{"formula": "Ag2Pb2O3", "sg": "I4/mmm, tetragonal", "xc": "r²SCAN+rVV10", "enthalpy of formation [eV per atom]": -0.68}
{"formula": "NiRuTaO6", "sg": "Cmmm, orthorhombic", "xc": "r²SCAN+U", "net magnetization [Bohr magnetons per atom]": 0.00}